DFT results

HfZrO3 in No. 12 by DFT-r2SCAN -> mean distance from O to its 4 nearest neighbours 2.187 Å
VWSn in I4/mmm, (110) surface, 4.5 Å film by DFT-PBEsol -> density of states within about 0.2 eV of the Fermi level 1.293 states/eV per atom, spin polarisation near the Fermi level -15.83 %, largest spin moment on one atom 0.647 μB
gersdorffite-P213 (NiAsS), neutral sulfur antisite on the nickel site (S_Ni), supercell of 24 atoms by DFT-PBEsol -> density of states within about 0.4 eV of the Fermi level 0.462 states/eV per atom
Mg4MnPd5 in P4/mmm, (110) surface, 4.3 Å film by DFT-PBEsol (remark: not the ground state) -> spin polarisation near the Fermi level -5.85 %, largest spin moment on one atom 4.087 μB
TiCoNi2Al2, film with its surfaces parallel to the (010) planes, ≈12-Å-thick layer, indices in the ordered crystal's lattice basis by DFT-r2SCAN -> work function 4.89 eV
Zr3TiS8 in No. 166, free-standing 2D crystal, 1-layer slab by GW (G0W0 from r²SCAN) -> computed band gap 2.21 eV
Ta2PdS6 in C2/m, Fe substituting for Pd, 1 in 5 by DFT-r2SCAN (remark: doubtful: it includes the strain energy of another functional's geometry) -> substitution energy 0.48 eV
ScZn2 in No. 194 by PET-OMat-S (machine-learned potential) -> volume 17.1 Å³ per atom
K2CdSnS4 in No. 82, (100) facet, t_film = 10.9 Å by DFT-HSE06 -> computed band gap 2.90 eV [measured: bulk K2CdSnS4 (monoclinic): band gap 2.2 eV]
HfTe4 in No. 15, bromine atom occupying a tellurium lattice site (Br_Te), sublattice concentration 1/24 by DFT-HSE06 -> density of states within about 0.4 eV of the Fermi level 0.181 states/eV per atom
Co4PtNiAl2 in No. 12 by DFT (LDA) -> density of states within about 0.4 eV of the Fermi level 1.233 states/eV per atom, spin polarisation near the Fermi level -41.04 %, largest spin moment on one atom 1.192 μB
TiMo2Se2Te4 in No. 156, bromine atom occupying a tellurium lattice site (Br_Te) (site 2 of 4), sublattice concentration 1/16 by rVV10 -> computed widest gap near the Fermi level 0.259 eV, computed gap between filled and empty levels 0.000 eV
Cu5NiSe8 in No. 216 by DFT-r2SCAN -> density of states within about 0.4 eV of the Fermi level 0.774 states/eV per atom
Mg6CuZn in No. 139, (100) facet, t_film = 11.0 Å by DFT-PBEsol (remark: doubtful) -> density of states within about 0.2 eV of the Fermi level 0.445 states/eV per atom
Sr2HFCl2 in No. 115, neutral chlorine vacancy defect (Vac_Cl), supercell of 24 atoms by DFT-HSE06 -> mean outward shift of the defect site's first shell of neighbours -0.004 Å, largest shift of a host atom 0.040 Å
YScAl2N4 in No. 160, (11-20) facet, t_film = 4.7 Å by DFT-r2SCAN -> ionization potential 3.82 eV
CdHg2SSe2 in No. 36 by PET-MAD-S 1.6+D3(BJ) (machine-learned potential) -> bulk modulus 52 GPa
La3Co2Ga3 in No. 12, (010) facet, t_film = 10.9 Å by DFT-PBEsol -> density of states within about 0.2 eV of the Fermi level 0.766 states/eV per atom
In4AlP2Sb3 in No. 1, neutral antimony vacancy defect (Vac_Sb) (site 3 of 3), supercell of 30 atoms by rev-vdW-DF2 -> computed gap between filled and empty levels 0.000 eV
Nb4Pt in No. 12, (110) facet, t_film = 13.0 Å by DFT-PBEsol -> surface energy 2.54 J/m²
CaPtGe in No. 14 by DFT-r2SCAN -> lattice constant a 6.050 Å, lattice constant b 5.924 Å, lattice constant c 7.861 Å, β of the conventional cell 117.9 °
YRh3Cu2 in No. 191, neutral yttrium vacancy defect (Vac_Y), relative to the pure elements, supercell of 36 atoms by SevenNet-l3i5 (machine-learned potential) -> formation energy 4.99 eV
Ca4AuGa3 in No. 25 by HISS -> density of states within about 0.4 eV of the Fermi level 0.492 states/eV per atom
gamma-BeCu, (110) facet, t_film = 20.7 Å by DFT-PBEsol -> density of states within about 0.2 eV of the Fermi level 0.259 states/eV per atom
6H-BaRuO3, lanthanum atom occupying a barium lattice site (La_Ba) (site 1 of 2), sublattice concentration 1/6 by DFT-r2SCAN -> lattice constant a 5.699 Å, lattice constant c 13.93 Å, mean distance from the doped site to its 12 nearest neighbours 2.797 Å, change in volume per atom -0.926 %
ZnAlNO in No. 29, (100) facet, t_film = 5.5 Å by DFT-r2SCAN -> ionization potential 5.59 eV
SrPo in No. 225, (001) facet, t_film = 13.5 Å by PBEsol+SOC (remark: doubtful: it includes the strain energy of another functional's geometry) -> surface energy 0.30 J/m²
Ta3CuPd in Fmm2 by v2-sregTM -> density of states within about 0.4 eV of the Fermi level 0.695 states/eV per atom
In7AlP7As in No. 6, neutral indium vacancy defect (Vac_In) (site 4 of 7), relative to the pure elements, supercell of 32 atoms by DFT-r2SCAN -> formation energy 4.45 eV
Ca2AuGe2 in C2/m by DFT-r2SCAN -> density of states within about 0.4 eV of the Fermi level 0.281 states/eV per atom
Ag2ZnSiTe4 in No. 121, antimony atom occupying a silicon lattice site (Sb_Si), sublattice concentration 1/5 by AK13 -> largest spin moment on one atom 0.135 μB
Fr2KI3 in No. 164 by SG4 -> bulk modulus 9 GPa